{"compound": "CsRbTc2F12", "space_group": "R-3m", "method": "r2SCAN meta-GGA", "remark": "doubtful: two programs disagree under PBEsol", "lattice parameter c [Å]": 15.45, "average distance from Rb to its 12 nearest neighbors [Å]": 3.012}